DFT results

Nb2Ta3TiN6 (space group Pm), neutral Nb monovacancy (site 1 of 2), 24-atom supercell, elemental reference states | r²SCAN+rVV10 (remark: doubtful: it includes the strain energy of another functional's geometry) | E_f: 2.74 eV